Calculated properties

LiMgPt3Si (space group R3m, No. 160) by PET-OMAD-S (machine-learned potential) => volume 15.5 Å³ per atom
CoAu2In2 (space group P3m1, No. 156) by HSE (remark: doubtful) => volume 19.9 Å³ per atom